Simulation summary

With hybrid DFT (HSE06), we obtain for B12AsP in R3m (remark: doubtful: it includes the strain energy of another functional's geometry) a ΔH_mix relative to B6P (R-3m) and B6As (R-3m) of 4.163 meV/atom.